Simulation summary

- H-terminated C(001)-2×1 diamond, neutral S atom on C's site, cell cross-section 1.01 nm² parallel to the surface: rev-vdW-DF2//r2SCAN+rVV10 (remark: r2SCAN+rVV10 missed its lab check; a carrier lies partly on the slab's underside; its electronic state is in doubt; the dopant has lost some of that site's bonds) layer-9-to-layer-2 segregation energy, negative values favour segregation -5.18 eV, segregation energy from the ninth to the third atomic layer (under a dimer row), negative if favourable -1.51 eV
- bare In0.5Ga0.5As (110) substrate, surface Ga atom (bonded to 3 As, and to O of the adsorbate; 2.6 Å below the adsorbate-free surface's top heavy atom) beside intact adsorbed O2, adsorbed at a surface density of 0.69 × 10¹⁴ per cm²: r2SCAN+rVV10 (remark: the alloy is an ordered stand-in; a bond of the surface opens) shortest Ga–As bond length 2.42 angstrom, largest bonded Ga–As distance 2.46 angstrom, surface–adsorbate Ga–O bond length 1.91 angstrom
- the reactant complex of the gas-phase ligand exchange TiHI3 + BH3 → TiH2I2 + BH2I, singlet: ωB97X-D3(BJ) bond order (Mayer) of the additional H···B bonding interaction between the reactants 0.65, overall charge on the first reactant's atoms by Hirshfeld (stockholder) partitioning 0.10 e
- intermetallic Mo3Al (Pm-3n, No. 223), helium interstitial defect, another low-energy site, He coordinated by 3 Mo and 1 Al, 1.68 Å from the closest ideal Al lattice site: r2SCAN He Bader charge -0.21 e, Bader atomic volume of helium 3.7 Å^3
- Au at the coincidence interface of Ru(0001) with O-terminated α-quartz SiO2(0001), one solute atom per 0.82 nm², matched at 13:4 surface cells, rotated by 13.9°, SiO2 strained by -0.9% and -0.9%: RPBE (remark: the same calculation in r2SCAN missed its lab check; an idealized interface, with no sites tried inside the SiO2; the fracture surfaces are metastable; the bare oxygen-rich face may have a lower form) Δ(2γ_int) per solute atom in the Rice-Wang model, solute on the Ru fracture surface (negative = embrittling) -0.71 eV
- bare Ru(0001), band of the up-and-down vibration of H bonded to three Ru (one mode per cell) at the reacting site after the step H2O → OH* + H* (H2O dissociates at a bond to H), 1.0 nm² cell: PBEsol (remark: not checked against measurements; the product may have lower forms) infrared intensity I⊥ (per cell, field perpendicular to the surface plane) 0.1 km/mol
- bare Si0.5Ge0.5(100), with buckled dimers (p(2×2)), C atom (in C8H13Pt; bonded to H and 2 C; C-C 1.37 to 1.42 Å) of reacted Pt(MeCp)Me3 (split into C8H13Pt (on Ge and Si) and CH3 (on Si)), coverage 0.82 per nm²: r2SCAN on r2SCAN+rVV10 geometries (remark: one random arrangement of the alloy; other products may be lower; less sure, as electrons probably drifted into a level that the hole pulls down) final-state Bader charge of C, including the core-hole charge -1.25 e, increase in the adsorbate's Bader electron population with the core hole (an overestimate of the charge transfer) 0.33
- one Ne atom on free-standing graphene with a trivacancy, at the vdW adsorption minimum: HSE06-D3(BJ) on r2SCAN+rVV10 geometries total spin magnetic moment 1 μ_B
- amorphous mixed oxide of indium, gallium and zinc in the atomic proportions 2:1:3, O atom (bonded to 4 Zn at 1.96 to 2.03 Å), pristine structure from quench run 4: r2SCAN (remark: such values missed their lab check; a learned potential made the glass) ¹⁷O NMR quadrupolar coupling parameter C_Q 3.52 MHz, EFG asymmetry parameter η 0.50
- wurtzite GaN, molybdenum interstitial defect, charge +2, spin 1, about Cs symmetry, nucleus: Ga with 4 N at 1.83 to 2.06 Å and 1 Mo at 2.43 Å, 2.43 Å from the atom with the most spin, mean of 2 alike: HSE06 (remark: the isotropic part lacks core polarization) gallium-69 contact hyperfine constant -30.5 MHz, ⁶⁹Ga anisotropic hyperfine parameter b (A∥ = a + 2b) 4.36 MHz
- ZrC (zirconium carbide) (Fm-3m, No. 225), Ni solute, rich limits from the elemental reference phases or the onset of spontaneous vacancy formation, neglecting secondary compound phases: r2SCAN (remark: not checked against measurements) equilibrium Ea for interstitial diffusion from the ground-state site, Zr-rich 3.27 eV, equilibrium Ea for interstitial diffusion from the ground-state site, C-rich 2.12 eV
- zincblende BN, oxygen-for-nitrogen substitution complexed with a magnesium-for-boron substitution, charge 0, atom: O with 3 B at 1.58 Å and 1 Mg at 1.81 Å, part of the defect: r2SCAN ground-state Bader charge of O -1.59 e